Simulation summary

compound & system & functional & remark & O 1s XPS binding energy shift (initial-state approximation) referenced to the mean of all O sites in the defect-free film [eV] & initial-state O 1s core-level binding energy shift relative to the same atom in the defect-free structure [eV] \\
\hline
low-density amorphous InGaZnO4 (4.75 g/cm³) & O atom (of a hydroxyl; neighbours Zn at 1.96 Å (which has 4 O), In at 2.22 Å (5 O); H at 0.963 Å; 0.96 Å from the defect) at interstitial H (charge -1; as a hydroxyl; nearest metals Zn at 2.4 Å, In at 2.7 Å, Ga at 3.0 Å, Zn at 3.4 Å and Zn at 4.0 Å) & DFT-r2SCAN & not checked against measurements; a learned potential made the glass; metals trap two of the electrons, and in HSE06 such forms are almost never as stable as charge +1; includes a lasting rearrangement of the glass; without the cell's charged background, about 0.2 eV higher per unit of positive charge; with the core hole its sign may differ & 0.52 & 0.63 \\